Computed values

formula & symmetry & system & method & result \\
\hline
MoH₂ & No. 225 & - & r²SCAN & magnetic moment 0.00 μB/atom \\
ScHfN₂ & No. 166 & - & r²SCAN & lowest principal value of ρ_e-ph at 300 K from the r2SCAN functional 11.01 uOhm cm; resistivity anisotropy ρ_max/ρ_min (r2SCAN) 1.00; r2SCAN electron-phonon resistivity at 77 K in the Ziman approximation 0.75 uOhm cm; temperature coefficient of the phonon-limited resistivity at 300 K in r2SCAN 0.476 % per K; Drude relaxation time at 300 K (r2SCAN) 9.7 fs; intraband plasma energy at the r2SCAN level 6.78 eV \\
Mg₅Sn₃(CN₂)₂N₆ & No. 166 & - & GGA-PBEsol & formation energy from the elements -0.49 eV per atom \\
Co₄Ni₃Pt & No. 123 & - & r²SCAN & magnetic moment 1.29 μB/atom \\
NiPdO₃ & No. 148 & - & r²SCAN & magnetic moment 0.00 μB/atom \\
NiGe₂ & No. 225 & spin-orbit: if heavy & r²SCAN & logarithmic average phonon frequency ω_log in r2SCAN, including any spin-orbit correction 14.4 meV; London magnetic penetration depth of the defect-free crystal (r2SCAN plus any SOC correction) 36 nm; ξ_clean (r²SCAN, incl. spin-orbit coupling correction, if any) 3554 nm; product λ⟨ω²⟩ of EPC constant and mean square phonon frequency in r2SCAN, with any SOC correction 124 meV² \\
CrOs₃B₈ & No. 194 & - & r²SCAN & computed bandgap 0.00 eV \\
Pb₄Sn₂SbAsO₁₃(001) slab & No. 5 & - & r²SCAN & surface energy γ 0.83 J/m^2 \\